Computed values

Within DFT-HSE06, monoclinic Ag₄GaIr₃(SO₄)₈ (C2/m) is found to have a calculated energy gap of 3.6 eV. monoclinic AgGaSeS (Cc) was studied in HSE06+D3, where its cell volume per atom equals 22 Å³/atom.